Simulation summary

| Formula | Symmetry | Functional | Result |
|---|---|---|---|
| Y4CTeSe2 | P2/m | r2SCAN meta-GGA | interband ε2 (3 eV) 5.0; interband ε2 (5 eV) 8.8 |
| ScNi4Al8 | I4/mmm | r2SCAN meta-GGA | interband ε2 (3 eV) 17; interband ε2 (5 eV) 12 |
| Sc2AgSi3 | Fmmm | r2SCAN meta-GGA | interband ε2 (0.5 eV) 64; interband ε2 (0.75 eV) 31; interband ε2 (1 eV) 29; interband ε2 (1.25 eV) 22; interband ε2 (1.5 eV) 23; interband ε2 (2 eV) 21 |
| Ba2Pd4SnSb3 | P-4m2 | r2SCAN meta-GGA | interband ε2 (0.5 eV) 74; interband ε2 (0.75 eV) 29; interband ε2 (1 eV) 22; interband ε2 (1.25 eV) 20; interband ε2 (1.5 eV) 12; interband ε2 (2 eV) 7.3 |
| Pt2Cu5Ga | Pbam | r2SCAN meta-GGA | interband ε2 (0.5 eV) 61; interband ε2 (0.75 eV) 71; interband ε2 (1 eV) 63; interband ε2 (1.25 eV) 35; interband ε2 (1.5 eV) 25; interband ε2 (2 eV) 15 |
| LaY3Al8 | P3m1 | r2SCAN meta-GGA | interband ε2 (3 eV) 19; interband ε2 (5 eV) 7.6 |
| AgAuSn2Te4 | P2/m | r²SCAN+rVV10 | interband ε2 (3 eV) 23; interband ε2 (5 eV) 3.2 |
| Mg6Ir2Pt | P-3m1 | r2SCAN meta-GGA | interband ε2 (0.5 eV) 40; interband ε2 (0.75 eV) 42; interband ε2 (1 eV) 37; interband ε2 (1.25 eV) 30; interband ε2 (1.5 eV) 24; interband ε2 (2 eV) 16 |
| Mg15In4Sn | P4/mmm | r2SCAN meta-GGA | interband ε2 (0.5 eV) 60; interband ε2 (0.75 eV) 24; interband ε2 (1 eV) 43; interband ε2 (1.25 eV) 55; interband ε2 (1.5 eV) 34; interband ε2 (2 eV) 20 |
| W3IrB3 | Cmcm | r2SCAN meta-GGA | interband ε2 (3 eV) 17; interband ε2 (5 eV) 12 |
| Ag4SF3 | P2/c | r2SCAN meta-GGA | interband ε2 (3 eV) 2.6; interband ε2 (5 eV) 3.3 |
| Sc4Ni2PtAu | R-3m | r2SCAN meta-GGA | interband ε2 (3 eV) 7.6; interband ε2 (5 eV) 11 |